DFT results

SrCaPd2O6 (Amm2) | MACE-MPA-0 (machine-learned potential) | volume: 12.2 Å³/atom
ordered Hf₀.₈Zr₀.₂Se₂ (No. 12), 2D sheet, 1 layer | LDA | electron affinity: 5.30 eV
Au₃Cu₂Ge (No. 123) | GGA-PBEsol | volume: 15.3 Å³/atom
MgZnGaAl₂ (No. 107), substitutional Li on the Mg site, 1 in 5 | r²SCAN | lattice constant a: 3.985 Å | lattice constant c: 11.33 Å | mean distance from the doped site to its 16 nearest neighbours: 3.265 Å | change in volume per atom: 0.037 %
ZrCr₆P₄ (No. 187) | SevenNet-l3i5 (machine-learned potential) | energy of formation: -0.63 eV/atom
ZrAl₂Si (No. 139) | GGA-PBEsol (remark: without LO-TO splitting) | top optical phonon: 338 cm-1
monoclinic WP₂ (010), 6.3 Å film | optB88-vdW (remark: doubtful: it includes the strain energy of another functional's geometry) | surface energy: 1.96 J/m2
Hf₂Pd₃In (No. 164), substitutional Mg on the In site, 1 in 6 | r²SCAN | lattice constant a: 4.642 Å | lattice constant c: 11.47 Å | mean distance from the doped site to its 14 nearest neighbours: 3.013 Å | change in volume per atom: -0.371 %
β-BiNbO₄, substitutional Cu on the Bi site (7-fold site), 1 in 4 | HSE | lattice constant a: 5.478 Å | lattice constant b: 7.613 Å | lattice constant c: 8.062 Å | mean distance from the doped site to its 7 nearest neighbours: 2.316 Å | change in volume per atom: -0.533 %
ScBiSb₂S₃Te₃ (No. 6) | PET-OMAD-S+D3(BJ) (machine-learned potential) | shear modulus (Hill average): 23.57 GPa | Young's modulus (Hill average): 59.10 GPa | highest zone-centre vibration of the computed cell: 272.9 cm⁻¹ | energy of mixing from Bi2Sb2S3Te3 and Sc2Sb2S3Te3 in the Pm structure: -3.108 meV/atom | Poisson's ratio (Hill average): 0.254 | longitudinal speed of sound in a polycrystal: 3.380 km/s
YRuAl₁₁ (No. 2), neutral Al vacancy defect (next to 10 Al), 26-atom cell | mBEEF | density of states within about 0.4 eV of the Fermi level: 0.345 states/eV per atom
La₂PdAl₆ (No. 164) | PET-OMAD-S (machine-learned potential) | lowest optical phonon at the zone centre (negative if imaginary): 82.50 cm⁻¹
chalcopyrite CuInSe₂, substitutional As on the Se site, 1 in 16 | r²SCAN+D3(BJ) (remark: doubtful: it includes the strain energy of another functional's geometry) | substitution energy: 1.08 eV
C54 TiGe2 (Fddd), (110) surface, 4.3 Å film | r²SCAN | mean distance to the nearest neighbour: 2.556 Å | distance between the film's outermost nuclei: 3.247 Å | shortest distance between two atoms: 2.516 Å
wolframite-type ScTaO₄, substitutional Se on the Ta site, 1 in 4 | WC | calculated widest gap near the Fermi level: 2.385 eV | calculated gap between filled and empty levels: 0.132 eV
MnFe₂Sn (No. 166), neutral Sn vacancy defect, 32-atom cell | BEEF-vdW (remark: doubtful) | density of states within about 0.4 eV of the Fermi level: 0.967 states/eV per atom | spin polarisation near the Fermi level: -4.80 % | net spin moment of the cell: 15.04 μB | largest spin moment on one atom: 3.193 μB
NiGaSnSiO6 (R3) | BLYP (remark: doubtful: it includes the strain energy of another functional's geometry) | energy of mixing from NiGaSi2O6 and NiGaSn2O6 in the R3 structure: 68.02 meV/atom
Zr₃RuZn₂ (No. 164) | MACE-MPA-0 (machine-learned potential) | lowest optical phonon at the zone centre (negative if imaginary): 78.77 cm⁻¹
CdNi3O4 (Pm-3n) | HSE (remark: doubtful: it includes the strain energy of another functional's geometry) | energy of formation: -1.11 eV/atom
Cs₂RbScF₆ (No. 225) | rSCAN (remark: doubtful: it includes the strain energy of another functional's geometry) | energy of formation: -3.57 eV/atom
ordered PtS₀.₆SeTe₀.₄ (No. 156) | HSE06+D3(BJ) (remark: doubtful: it relaxed to a cell whose proportions differ from the given one's by over 8%) | density of states within about 0.4 eV of the Fermi level: 0.187 states/eV per atom
Sc₂S₃ (No. 70), substitutional Cu on the Sc site (site 2 of 2), 1 in 16 | r²SCAN | substitution energy: 6.76 eV
CaPbCu₂As₂F₂ (No. 74) | PET-MAD-S 1.6 (machine-learned potential) | volume: 17.5 Å³/atom
Sc₃Pt₄In (10-10) (No. 166), 5.3 Å film | r²SCAN+SOC | density of states within about 0.2 eV of the Fermi level: 0.538 states/eV per atom